Crystal; Symmetry; Case; Functional; Quadrupole coupling eQVzz/h of ⁷⁵As [MHz]; Net spin on the atom (in its Voronoi cell) [electrons]
zinc-blende GaAs; F-43m; As on Ga's site next to Sn on Ga's site, charge 0, spin 1/2, about Cs symmetry, nucleus: As with 4 Ga at 2.44 to 2.45 Å, 5.57 Å from the atom with the most spin, mean of 2 alike; r2SCAN on HSE06 geometries; -13.2; 0.014